## Ta₂Nb₃W₃ in Immm, orthorhombic
r2SCAN results
450 nm reflectance: 53 %
550 nm reflectance: 55 %
633 nm reflectance: 57 %
650 nm reflectance: 58 %

## Rb₃GaF₆ in P1̄, triclinic
r2SCAN results
m*_DOS (electrons): 0.50 mₑ
N_c at 300 K: 8.9e+18 per cm³
energy offset of the second conduction band from the first: 2.69 eV
effective mass (holes): 17 mₑ
m_dh*: 12 mₑ
300 K effective density of valence-band states N_V: 9.9e+20 per cm³